Simulation summary

rev-vdW-DF2 gives the band of the Si-O stretch of O bonded to Si and Zr (one mode per cell) at the reacting site before the step Zr-O-H* + Hf(NMe2)4 → Zr-O-Hf(NMe2)3* + HNMe2 (earlier: ZrCl4 binds at O-H and loses Cl as HCl, then H2O replaces the grafted group's Cl with OH, releasing HCl (three times)) on α-cristobalite SiO₂(101) slab bearing 4.9 single silanols (≡Si-OH) per square nanometer of surface (A_cell = 1.6 nm²) (remark: such values missed their lab check in r2SCAN+rVV10) a harmonic wavenumber of 1007 cm-1.

PBEsol gives the band of the C-H stretch of CH3 bonded to In and Mo (the lower in wavenumber of 2 such; one mode per cell) at the reacting site after the step InMe3 → InMe2* + Me* on clean (110) surface of molybdenum (A_cell = 1.1 nm²) (remark: such values missed their lab check in r2SCAN+rVV10; the product may have lower forms) a harmonic wavenumber of 2326 cm-1.

HSE06 at r²SCAN's lattice predicts that a Mg–Cl defect pair (Mg_Si–Cl_C) in 4H-carborundum (4H polytype, charge 0, C1 symmetry, local vibrational mode: the only one, mostly of atoms other than the defect's Mg) (remark: may lie within the host's longitudinal optical band) has a harmonic wavenumber of 977 cm-1.

r²SCAN+rVV10 predicts that the band of the C-C stretch of CH3 bonded to C (mixed with the skeletal bend at C bonded to two C and O; the 3rd highest in wavenumber of 3 such; 2 modes per cell) at the reacting site after the step Cu(acac)2 → Cu(acac)* + acac* on clean (0001) surface of ruthenium (A_cell = 1.0 nm²) (remark: such values missed their lab check in r2SCAN+rVV10; the product may have lower forms) has a harmonic wavenumber (intensity-weighted mean) of 643 cm-1 and a harmonic wavenumber with D in place of H of 585 cm-1.

r²SCAN+rVV10 predicts that the band of the Hf-N stretch of NH2 bonded to Hf (the lower in wavenumber of 2 such; one mode per cell) at the reacting site after the step N-HfCl2(NH2)* + NH3 → N-HfCl(NH2)2* + HCl (earlier: HfCl4 binds at N-H and loses Cl as HCl, then NH3 replaces the grafted group's Cl with NH2, releasing HCl) on β-Si₃N₄(0001) with NH₂ and NH coverages of 6.0 and 6.0 nm⁻² (A_cell = 1.5 nm²) (remark: such values missed their lab check in r2SCAN+rVV10; the product may have lower forms; less sure, as it couples to atoms that were held) has a harmonic wavenumber of 487 cm-1.

rev-vdW-DF2 gives the band of the C-H stretch of CH bonded to two C and Pt (2 modes per cell) at the reacting site after the step Pt(MeCp)Me3 → Pt(MeCp)Me2* + Me* on clean (111) surface of iridium (A_cell = 1.0 nm²) (remark: such values missed their lab check in r2SCAN+rVV10; other bonds also changed, which the equation doesn't show; the product may have lower forms) a harmonic wavenumber (intensity-weighted mean) of 3101 cm-1.

rev-vdW-DF2 predicts that the band of the Hf-Cl stretch of Cl bonded to Hf (mixed with the motion of the slab's own bonds; 2 modes per cell) at the reacting site before the step HfCl3* → HfCl2* + Cl* (earlier: HfCl4 dissociates at its bond to Cl) on clean α-Al₂O₃(0001) surface (A_cell = 1.4 nm²) (remark: such values missed their lab check in r2SCAN+rVV10; other bonds also changed, which the equation doesn't show; less sure, as it couples to atoms that were held) has a harmonic wavenumber (intensity-weighted mean) of 372 cm-1.

r²SCAN+rVV10 predicts that a loss peak (mostly the O-H stretch of OH bonded to two Zn) in the infrared difference spectrum (after less before, reacting groups only, field normal to the surface, 20 cm-1 line width) of the step O-H* + HfCl4 → O-HfCl3* + HCl on a-InGaZnO₄ terminated by OH at an areal density of 6.9 nm⁻² (A_cell = 1.2 nm²) (remark: such values missed their lab check in r2SCAN+rVV10; one small patch, and a learned potential made the glass; the product may have lower forms) has a harmonic wavenumber of 3770 cm-1.

PBEsol gives the band of the bend of SiH bonded to three Si (8 modes per cell) at the reacting site after the step SiCl4(g) → SiCl3* + Cl* (at two bonded surface atoms (bare Si and bare Si)) on otherwise H-covered Si(110) (1.3 nm² cell) (remark: the product may have lower forms) a harmonic wavenumber (intensity-weighted mean) of 592 cm-1.

rev-vdW-DF2 predicts that the band of the bend of OH bonded to two Hf (the 3rd highest in wavenumber of 4 such; 4 modes per cell) at the reacting site after the step O-H* + HfCl4 → O-HfCl3* + HCl on HfO₂(001) (monoclinic, hydroxylated, 7.6 bridging OH/nm²) (A_cell = 1.1 nm²) (remark: such values missed their lab check in r2SCAN+rVV10; the product may have lower forms) has a harmonic wavenumber (intensity-weighted mean) of 746 cm-1.